First-principles data

We ran r2SCAN+rVV10 on ZrO₂:Ce (Pca2₁, Ce on 12.5% of cation sites) (zero pressure, one Zr₂₈Ce₄O₆₄ SQS) (remark: not checked against measurements) and found that its ⟨ε_∞⟩ is 5.30.
When Hf₀.₅Zr₀.₅O₂ in the polar orthorhombic Pca2_1 structure with Al replacing 12.5% and Si replacing 6.25% of the cations, charge-balanced by vacancies on 3.12% of the O sites (zero pressure, one Hf₁₃Zr₁₃Al₄Si₂O₆₂ SQS) is calculated with PBEsol (remark: not checked against measurements), the ⟨ε_∞⟩ is 4.98.